Simulation summary

According to transition-state theory on r²SCAN+rVV10, the reaction O-Si(SiCl3)Cl2* + OH → O-Si(SiCl3)Cl(OH)* + Cl (ligand's substitution by a radical; following O-H* + Si2Cl6 → O-Si(SiCl3)Cl2* + HCl; the grafted Si is bonded to one O of the surface; SiCl3 = trichlorosilyl) on α-cristobalite SiO2(101) with a single-silanol surface concentration of 4.9 × 10¹⁴ cm⁻² (1.63 nm² cell) (remark: not checked against measurements; a barrierless path may exist) has a base-10 logarithm of the forward reaction rate constant (s⁻¹) from the adsorbed complex at 400 °C of 11.6. At the transition-state theory on HSE06-D3(BJ)//r²SCAN+rVV10 level, the etch step (*N)2(*NH)SiH + HF(g) + H2O(g) → (*N)(*NH)SiHF + *NH + H2O(g) (HF breaking the Si-N back bond (to *N), with H2O as the proton's relay) on β-Si3N4 (0001) slab, Si-H coverage 6.0 nm⁻² and NH coverage 6.0 nm⁻² (1.50 nm² cell) (remark: r2SCAN+rVV10 missed its lab check on barriers) shows a log10 k (k in s⁻¹, reaction from the adsorbed state, 25 °C) of -5.3, a log10 k (k in s⁻¹, reaction from the adsorbed state, 250 °C) of 2.3 and a log10 k (k in s⁻¹, reaction from the adsorbed state, 600 °C) of 6.4.